{"compound": "hydroxylated monoclinic ZrO2(-111), with 4.5 bridging OH per nm²", "system": "C atom (in C7H12HfNO; bonded to H, 2 C and Hf; one of 5 alike) of the adsorbed product of the step O-Hf(C5H5)(NMe2)2* + H2O → O-Hf(C5H5)(NMe2)(OH)* + HNMe2 (earlier: HfCp(NMe2)3 binds at O-H and loses NMe2 as HNMe2), coverage 0.75 per nm²", "method": "r²SCAN ΔSCF on r²SCAN+rVV10 geometries", "remark": "not checked against measurements; the product may have lower forms", "C 1s BE shift from gas-phase CpHf(NMe2)3 (reference atom: C bonded to H, 2 C and Hf) [eV]": -0.37, "initial-state part of the C 1s shift (relative to C bonded to H, 2 C and Hf in gaseous HfCp(NMe2)3) [eV]": 0.43, "final-state (screening) part of the C 1s shift (relative to C bonded to H, 2 C and Hf in gaseous HfCp(NMe2)3) [eV]": -0.80}
{"compound": "alpha-Al2O3", "space_group": "R-3c", "system": "complex of C replacing Al and N replacing O, charge 0, atom: C with 1 N at 1.29 Å and 2 O at 1.36 to 1.37 Å, part of the defect", "method": "PBEsol ΔSCF on r²SCAN geometries", "remark": "such values missed their lab check; less sure, as charge may have moved towards the hole", "C 1s XPS chemical shift vs. C on the Al site (q = +1) [eV]": -2.03}
{"compound": "pristine W(110)", "system": "C atom (bonded to 2 N, and to 3 W of the surface) of intact adsorbed 1,3-dimethylimidazol-2-ylidene, surface coverage 0.88 nm⁻²", "method": "RPBE ΔSCF on r²SCAN+rVV10 geometries", "remark": "not checked against measurements", "core-level C 1s binding-energy shift (relative to C bonded to 2 N in gaseous IMe, after adding the adsorbate-free surface's work function) [eV]": -0.31}
{"compound": "pristine Mo(110)", "system": "C atom (bonded to 3 H and C; one of 3 alike) of intact adsorbed NEt3, surface coverage 0.89 nm⁻²", "method": "r²SCAN ΔSCF on r²SCAN+rVV10 geometries", "remark": "not checked against measurements; the hole is probably overscreened in this small cell; a charge-transfer final state, so the main line may lie higher", "core-level C 1s binding-energy shift (relative to C bonded to 3 H and C in gaseous NEt3, after adding the adsorbate-free surface's work function) [eV]": 0.03, "final-state (screening) part of the C 1s shift (relative to C bonded to 3 H and C in gaseous NEt3, after adding the adsorbate-free surface's work function) [eV]": -1.76}
{"compound": "pristine Ru(0001)", "system": "C atom (in C2H5S; bonded to 3 H and C) of the adsorbed product of the step EtSH → SEt* + H* (EtSH dissociates at a bond to H), surface coverage 0.99 nm⁻²", "method": "PBEsol ΔSCF on r²SCAN+rVV10 geometries", "remark": "not checked against measurements; the product may have lower forms", "core-level C 1s binding-energy shift (relative to C bonded to 3 H and C in gaseous EtSH, after adding the adsorbate-free surface's work function) [eV]": -0.85}
{"compound": "clean RuAl(110) slab", "system": "C atom (bonded to 3 H and O) of intact adsorbed SiMe3(OMe), surface coverage 1.00 nm⁻²", "method": "r²SCAN ΔSCF on r²SCAN+rVV10 geometries", "remark": "not checked against measurements; at best metastable, as a reacted form is lower", "core-level C 1s binding-energy shift (relative to C bonded to 3 H and O in gaseous SiMe3(OMe), after adding the adsorbate-free surface's work function) [eV]": -1.03, "initial-state part of the C 1s shift (relative to C bonded to 3 H and O in gaseous SiMe3(OMe), after adding the adsorbate-free surface's work function) [eV]": 1.50, "final-state (screening) part of the C 1s shift (relative to C bonded to 3 H and O in gaseous SiMe3(OMe), after adding the adsorbate-free surface's work function) [eV]": -2.53}
{"compound": "(101) face of alpha-cristobalite SiO2 carrying 4.9 hydroxyls per square nanometre as single silanols", "system": "C atom (in C16H36MgN4; bonded to 3 H and C; C-C 1.50 Å; one of 2 alike) of reacted bis(N,N'-diisopropylacetamidinato)magnesium (turned into C16H36MgN4 (with H2 from the slab, on O)), surface coverage 0.61 nm⁻²", "method": "PBEsol ΔSCF on r²SCAN+rVV10 geometries", "remark": "not checked against measurements; other products may be lower", "core-level C 1s binding-energy shift (relative to C bonded to 3 H and C in gaseous Mg(iPr-amd)2, 1.51 Å from its heavy neighbour) [eV]": 1.04}
{"compound": "clean CoSi2(111) with the surface stacking sequence Si/Co/Si", "system": "C atom (bonded to H and 2 C, and to Si of the surface) of intact adsorbed MgCp2, surface coverage 0.91 nm⁻²", "method": "RPBE ΔSCF on r²SCAN+rVV10 geometries", "remark": "not checked against measurements; partly dissociated, with a bond stretched by over 18%", "core-level C 1s binding-energy shift (relative to C bonded to H, 2 C and Mg in gaseous MgCp2, after adding the adsorbate-free surface's work function) [eV]": -0.47}
{"compound": "surface-hydroxylated m-HfO2(-111) (2.3 OH_t and 2.3 OH_br per nm²)", "system": "C atom (bonded to 3 H and Si; one of 3 alike) of intact adsorbed trimethyl(pyrrolidino)silane, surface coverage 0.76 nm⁻²", "method": "HSE06 ΔSCF on r²SCAN+rVV10 geometries", "remark": "not checked against measurements", "core-level C 1s binding-energy shift (relative to C bonded to 3 H and Si in gaseous SiMe3(NC4H8)) [eV]": -0.32}
{"compound": "pristine Rh(111)", "system": "C atom (in C4H4S; bonded to H and 2 C, and to Rh of the surface; one of 2 alike) of reacted thiophene (rearranged), surface coverage 1.01 nm⁻²", "method": "RPBE ΔSCF on r²SCAN+rVV10 geometries", "remark": "not checked against measurements; other products may be lower", "core-level C 1s binding-energy shift (relative to C bonded to H and 2 C in gaseous thiophene, after adding the adsorbate-free surface's work function) [eV]": -1.25}
{"compound": "bare β-Si3N4(10-10)", "system": "C atom (in CH3Al; bonded to 3 H and Al) of reacted AlMe2Cl (split into CH3Al (on N), CH3 (on Si) and Cl (on Si)), coverage 0.76 per nm²", "method": "PBEsol ΔSCF on r²SCAN+rVV10 geometries", "remark": "not checked against measurements; other products may be lower", "ΔBE(C 1s) vs. C bonded to 3 H and Al in AlMe2Cl(g) [eV]": -0.33}
{"compound": "Ir(111), with a quarter layer of O in fcc hollows (2×2)", "system": "C atom (in C2H5; bonded to 3 H and C) of reacted AlEt3 (split into C4H10Al (on Ir and O) and C2H5 (on O)), coverage 0.98 per nm²", "method": "r²SCAN ΔSCF on r²SCAN+rVV10 geometries", "remark": "not checked against measurements; other products may be lower", "core-level C 1s binding-energy shift (relative to C bonded to 3 H and C in gaseous AlEt3, after adding the adsorbate-free surface's work function) [eV]": -0.58, "initial-state part of the C 1s shift (relative to C bonded to 3 H and C in gaseous AlEt3, after adding the adsorbate-free surface's work function) [eV]": 1.58, "final-state (screening) part of the C 1s shift (relative to C bonded to 3 H and C in gaseous AlEt3, after adding the adsorbate-free surface's work function) [eV]": -2.16}
{"compound": "Si(100)-(2×1), with one F on each dimer atom", "system": "C atom (in CH3; bonded to 3 H, and to Si of the surface) of reacted GaMe3 (split into C2H6Ga (on Si) and CH3 (on Si)), coverage 0.85 per nm²", "method": "r²SCAN ΔSCF on r²SCAN+rVV10 geometries", "remark": "not checked against measurements; other products may be lower", "C 1s core-electron binding energy shift (ΔCEBE) from C attached to 3 H and one Ga in gaseous Me3Ga [eV]": 0.07, "initial-state part of the C 1s shift (relative to C bonded to 3 H and Ga in gaseous GaMe3) [eV]": 2.07, "final-state (screening) part of the C 1s shift (relative to C bonded to 3 H and Ga in gaseous GaMe3) [eV]": -2.00}
{"compound": "clean NiAl(110) slab", "system": "C atom (bonded to 2 H and 2 C; one of 2 alike) of intact adsorbed BuSH, surface coverage 1.08 nm⁻²", "method": "PBEsol ΔSCF on r²SCAN+rVV10 geometries", "remark": "not checked against measurements; the hole is probably overscreened in this small cell", "core-level C 1s binding-energy shift (relative to C bonded to 2 H and 2 C in gaseous BuSH, 1.52 and 1.53 Å from its heavy neighbours, after adding the adsorbate-free surface's work function) [eV]": -0.81}
{"compound": "SiO2 on the {0001} faces of 4H-SiC (structural model 4)", "system": "C atom (bonded to 1 H at 1.11 Å and 3 Si at 1.82 to 1.86 Å; bonded to the added H; 1.4 Å into the 4H-SiC from the interface at the Si face (0001) of 4H-SiC) at a regular C-C bond with added H (charge 0; spin moment 1 μB; 1.0 Å into the 4H-SiC from the interface at the Si face (0001) of 4H-SiC) in a stack", "method": "PBEsol ΔSCF on HSE06 geometries", "remark": "atoms' shifts narrowly missed their lab check; one small model of the interface; the mean of any spin-split line; the passivant doesn't stay bonded at the defect; the named bond stays whole, and another breaks", "EB(C 1s) − ⟨EB⟩(C 1s inside defect-free 4H-SiC) [eV]": -0.39}
{"compound": "cubic diamond (C)", "system": "complex of a substitutional O dopant and a substitutional Sn dopant, charge -2, atom: C with 3 C at 1.46 to 1.53 Å and 1 Sn at 2.27 Å, 2.0 Å from the defect", "method": "PBEsol ΔSCF on r²SCAN geometries", "remark": "such values missed their lab check", "EB(C 1s) − EB(C 1s, perfect crystal) [eV]": -4.53}
{"compound": "amorphous InGaZnO4 with 6.9 OH per nm²", "system": "C atom (bonded to H, O and 2 C) of intact adsorbed iPrOH, coverage 0.86 per nm²", "method": "PBEsol ΔSCF on r²SCAN+rVV10 geometries", "remark": "not checked against measurements; one small patch, and a learned potential made the glass; the surface is metastable, as it has a lower form", "core-level C 1s binding-energy shift (relative to C bonded to H, O and 2 C in gaseous iPrOH) [eV]": -0.63}
{"compound": "bare Cu(111)", "system": "C atom (bonded to 3 H and I) of intact adsorbed CH3I, coverage 1.14 per nm²", "method": "r²SCAN ΔSCF on r²SCAN+rVV10 geometries", "remark": "not checked against measurements", "C 1s core-level shift (CLS) referenced to C coordinated by 3 H and I in gas-phase CH3I, aligned to the vacuum level by adding the adsorbate-free surface's work function [eV]": -2.53, "initial-state part of the C 1s shift (relative to C bonded to 3 H and I in gaseous CH3I, after adding the adsorbate-free surface's work function) [eV]": 1.01, "final-state (screening) part of the C 1s shift (relative to C bonded to 3 H and I in gaseous CH3I, after adding the adsorbate-free surface's work function) [eV]": -3.54}
{"compound": "clean TiN(100) slab", "system": "C atom (bonded to H, O and C, and to Ti of the surface) of intact adsorbed butanal, surface coverage 0.86 nm⁻²", "method": "RPBE ΔSCF on r²SCAN+rVV10 geometries", "remark": "not checked against measurements", "core-level C 1s binding-energy shift (relative to C bonded to H, O and C in gaseous butanal, after adding the adsorbate-free surface's work function) [eV]": -6.33}
{"compound": "bare (010) surface of NiSi (space group Pnma, b < a and b < c)", "system": "C atom (in C8H13Pt; bonded to H, 2 C and Pt; one of 4 alike) of reacted Pt(MeCp)Me3 (split into C8H13Pt (on Si) and CH3 (on Si)), surface coverage 0.89 nm⁻²", "method": "PBEsol ΔSCF on r²SCAN+rVV10 geometries", "remark": "not checked against measurements; the thin slab distorts; the surface is metastable, as it has a lower form; other products may be lower; the hole is probably overscreened in this small cell; a charge-transfer final state, so the main line may lie higher", "core-level C 1s binding-energy shift (relative to C bonded to H, 2 C and Pt in gaseous Pt(MeCp)Me3, 1.43, 1.43 and 2.33 Å from its heavy neighbours, after adding the adsorbate-free surface's work function) [eV]": -0.63}
{"compound": "4H-SiC", "system": "complex of the H interstitial and the O interstitial, 4H polytype, charge +1, on the C site with 4 Si at 1.88 to 1.90 Å, atom: C with 1 H at 1.09 Å, 1 O at 1.42 Å and 2 Si at 1.83 to 1.84 Å, 1.1 Å from the defect", "method": "r²SCAN ΔSCF", "remark": "such values missed their lab check; it made C-H's shift too negative", "C 1s binding energy shift with respect to the corresponding site in the pristine bulk [eV]": 2.41, "ΔEB(C 1s) relative to the perfect-crystal C site average [eV]": 2.39}
{"compound": "clean Ge(100)-p(2×2) with buckled dimers", "system": "C atom (bonded to O and 2 C, and to Ge of the surface) of intact adsorbed acetylacetone (enol), surface coverage 0.78 nm⁻²", "method": "HSE06 ΔSCF on r²SCAN+rVV10 geometries", "remark": "not checked against measurements", "C 1s core-level binding energy shift ΔEB referenced to C bonded to O and 2 C in the free Hacac molecule (1.31, 1.38 and 1.49 Å from its heavy neighbors) [eV]": -2.71}
{"compound": "AlN(0001) with 75% F coverage relative to the top-layer Al sites", "system": "C atom (in C2H6Al; bonded to 3 H and Al, and to Al of the surface) of reacted AlMe2Cl (split into C2H6Al (on Al and F) and Cl (on Al)), surface coverage 1.00 nm⁻²", "method": "r²SCAN ΔSCF on r²SCAN+rVV10 geometries", "remark": "not checked against measurements; the slab has an unscreened polarization field; other products may be lower", "ΔBE(C 1s) vs. C bonded to 3 H and Al in AlMe2Cl(g) [eV]": 0.49, "initial-state part of the C 1s shift (relative to C bonded to 3 H and Al in gaseous AlMe2Cl) [eV]": 1.88, "final-state (screening) part of the C 1s shift (relative to C bonded to 3 H and Al in gaseous AlMe2Cl) [eV]": -1.39}